| formula | case | method | remark | result |
|---|---|---|---|---|
| amorphous In-Zn-O with In:Zn = 2:1 | In atom (bonded to 6 O; 3.80 Å from the defect) at an O vacancy holding one H (charge +1; as H on metal; the missing O was bonded to 3 In; nearest metals In at 2.0 Å, In at 2.1 Å, In at 2.8 Å, In at 3.3 Å and In at 3.7 Å) | r²SCAN | such values missed their lab check, which had only other elements; a learned potential made the glass | ¹¹⁵In nuclear quadrupole coupling constant (C_Q) -291 MHz; asymmetry parameter of the nuclear quadrupole interaction 0.51 |
| amorphous In-Zn-O with In:Zn = 1:1 | In atom (bonded to 5 O; to 6 O without the defect; 2.57 Å from the defect) at an O vacancy (charge +2; the missing O was bonded to 3 In and 1 Zn; nearest metals Zn at 2.1 Å, In at 2.4 Å, In at 2.6 Å, In at 2.7 Å and Zn at 2.8 Å) | HSE06 on r2SCAN geometries | such values missed their lab check, which had only other elements; a learned potential made the glass; the sign means little, as η is near 1 | ¹¹⁵In nuclear quadrupole coupling constant (C_Q) -163 MHz |
| amorphous In-Ga-Zn oxide (In:Ga:Zn = 3:1:2) | In atom (bonded to 6 O; 3.69 Å from the defect) at interstitial H (charge -1; as H on metal; nearest metals In at 1.7 Å, In at 3.1 Å, In at 3.3 Å, Ga at 3.6 Å and Zn at 3.7 Å) | HSE06 on r2SCAN geometries | such values missed their lab check, which had only other elements; a learned potential made the glass; usually not the lowest form at this charge | ¹¹⁵In nuclear quadrupole coupling constant (C_Q) 234 MHz |
| amorphous InGaZnO4 (a-InGaZnO4) | In atom (bonded to 5 O; 2.93 Å from the defect) at interstitial H (charge -1; as a hydroxyl; nearest metals Ga at 2.4 Å, In at 2.5 Å, In at 2.7 Å, In at 2.9 Å and In at 3.1 Å) | LAK on r2SCAN geometries | such values missed their lab check, which had only other elements; a learned potential made the glass; metals trap two of the electrons, and in HSE06 such forms are almost never as stable as charge +1; includes a lasting rearrangement of the glass; the sign means little, as η is near 1 | ¹¹⁵In nuclear quadrupole coupling constant (C_Q) -134 MHz |
| amorphous In-Ga-Zn oxide (In:Ga:Zn = 2:1:2) | In atom (bonded to 6 O; to 5 O without the defect; 2.70 Å from the defect) at interstitial H (charge +1; as a hydroxyl; nearest metals Zn at 2.5 Å, Zn at 2.5 Å, Zn at 2.5 Å, In at 2.6 Å and In at 2.7 Å) | HSE06 on r2SCAN geometries | such values missed their lab check, which had only other elements; a learned potential made the glass; the structure isn't a minimum in HSE06 | ¹¹⁵In nuclear quadrupole coupling constant (C_Q) 214 MHz |
| amorphous multicomponent oxide with In, Ga and Zn cations in a mole ratio of 5:1:3 | In atom (bonded to 5 O; to 6 O without the defect; 3.92 Å from the defect) at interstitial H (charge -1; as a hydroxyl; nearest metals Zn at 2.4 Å, In at 2.5 Å, In at 2.6 Å, In at 2.9 Å and In at 3.1 Å) | HSE06 on r2SCAN geometries | such values missed their lab check, which had only other elements; a learned potential made the glass; it may ionize in a larger cell; metals trap two of the electrons, and in HSE06 such forms are almost never as stable as charge +1; includes a lasting rearrangement of the glass | ¹¹⁵In nuclear quadrupole coupling constant (C_Q) 178 MHz |
| amorphous In-Ga-O with In:Ga = 1:1 | In atom (bonded to 4 O; to 5 O without the defect; 2.25 Å from the defect) at an O vacancy holding two H (charge +2; as one H on metal and a hydroxyl; the missing O was bonded to 2 In and 1 Ga; nearest metals Ga at 1.9 Å, In at 2.3 Å, In at 2.3 Å, Ga at 3.6 Å and In at 3.7 Å) | LAK on r2SCAN geometries | such values missed their lab check, which had only other elements; a learned potential made the glass | ¹¹⁵In nuclear quadrupole coupling constant (C_Q) -236 MHz |
| amorphous In-Zn-O with In:Zn = 1:2 | In atom (bonded to 6 O; 3.86 Å from the defect) at interstitial H (charge -1; as H on metal; nearest metals Zn at 1.5 Å, In at 2.2 Å, Zn at 2.5 Å, In at 2.6 Å and Zn at 2.8 Å) | LAK on r2SCAN geometries | such values missed their lab check, which had only other elements; a learned potential made the glass; usually not the lowest form at this charge; includes a lasting rearrangement of the glass | ¹¹⁵In nuclear quadrupole coupling constant (C_Q) 138 MHz |
| amorphous In2O3 | In atom (bonded to 6 O; to 5 O without the defect; 3.70 Å from the defect) at an O vacancy holding two H (charge +2; as one H on metal and a hydroxyl; the missing O was bonded to 4 In; nearest metals In at 1.9 Å, In at 2.2 Å, In at 2.3 Å, In at 2.5 Å and In at 3.7 Å) | r²SCAN | such values missed their lab check, which had only other elements; a learned potential made the glass | ¹¹⁵In nuclear quadrupole coupling constant (C_Q) -320 MHz; asymmetry parameter of the nuclear quadrupole interaction 0.72 |
| amorphous multicomponent oxide with In, Ga and Zn cations in a mole ratio of 2:1:1 | In atom (bonded to 5 O; 3.75 Å from the defect) at interstitial H (charge -1; as H on metal; nearest metals Zn at 1.6 Å, Ga at 1.8 Å, In at 3.0 Å, In at 3.2 Å and Zn at 3.3 Å) | LAK on r2SCAN geometries | such values missed their lab check, which had only other elements; a learned potential made the glass; usually not the lowest form at this charge | ¹¹⁵In nuclear quadrupole coupling constant (C_Q) -213 MHz |
| amorphous multicomponent oxide with In, Ga and Zn cations in a mole ratio of 4:1:1 | In atom (bonded to 6 O; 2.79 Å from the defect) at interstitial H (charge -1; as a hydroxyl; nearest metals In at 2.6 Å, In at 2.6 Å, Zn at 2.7 Å, In at 2.8 Å and In at 2.8 Å) | r²SCAN | such values missed their lab check, which had only other elements; a learned potential made the glass; metals trap two of the electrons, and in HSE06 such forms are almost never as stable as charge +1 | ¹¹⁵In nuclear quadrupole coupling constant (C_Q) -111 MHz; asymmetry parameter of the nuclear quadrupole interaction 0.80 |
| amorphous multicomponent oxide with In, Ga and Zn cations in a mole ratio of 2:2:1 | In atom (bonded to 5 O; 2.48 Å from the defect) at interstitial H (charge -1; as a hydroxyl; nearest metals In at 2.5 Å, Zn at 2.5 Å, In at 2.9 Å, Zn at 3.0 Å and In at 3.2 Å) | r²SCAN | such values missed their lab check, which had only other elements; a learned potential made the glass; metals trap two of the electrons, and in HSE06 such forms are almost never as stable as charge +1; includes a lasting rearrangement of the glass | ¹¹⁵In nuclear quadrupole coupling constant (C_Q) 315 MHz; asymmetry parameter of the nuclear quadrupole interaction 0.25 |